Calculated properties

r²SCAN with independent particles and HSE06's gap, at long wavelengths predicts that magnesium hexafluorotitanate [R-3] has a zero-frequency birefringence at the independent-particle level of 0.001 and an independent-particle refractive index in the long-wavelength limit of 1.50.
r²SCAN+rVV10 with independent particles and HSE06's gap, at long wavelengths predicts that CsSiI3 [R3m] has a zero-frequency birefringence at the independent-particle level of 0.019 and an independent-particle refractive index in the long-wavelength limit of 2.78.
r²SCAN with independent particles and HSE06's gap, at long wavelengths gives orthorhombic potassium cadmium fluoride [Pnma] a zero-frequency birefringence at the independent-particle level of 0.001 and an independent-particle refractive index in the long-wavelength limit of 1.48. In experiments on KCdF3 (Pnma), the refractive index is 1.46 (at 589 nm).
r²SCAN+rVV10 with independent particles and HSE06's gap, at long wavelengths gives ZnInAsTe [Pmn21] a zero-frequency birefringence at the independent-particle level of 0.016 and an independent-particle refractive index in the long-wavelength limit of 3.05.
r²SCAN with independent particles and HSE06's gap, at long wavelengths gives RbBr2Cl [R3m] a zero-frequency birefringence at the independent-particle level of 0.888 and an independent-particle refractive index in the long-wavelength limit of 1.95.
r²SCAN with independent particles and HSE06's gap, at long wavelengths gives scandium oxybromide [Pmmn] a zero-frequency birefringence at the independent-particle level of 0.163 and an independent-particle refractive index in the long-wavelength limit of 1.91.
r²SCAN+rVV10 with independent particles and HSE06's gap, at long wavelengths predicts that titanite-type CaGe2O5 [C2/c] has a zero-frequency birefringence at the independent-particle level of 0.040 and an independent-particle refractive index in the long-wavelength limit of 1.83.
r²SCAN with independent particles and HSE06's gap, at long wavelengths predicts that K4CaZnTe4 [I222] has a zero-frequency birefringence at the independent-particle level of 0.062 and an independent-particle refractive index in the long-wavelength limit of 2.10.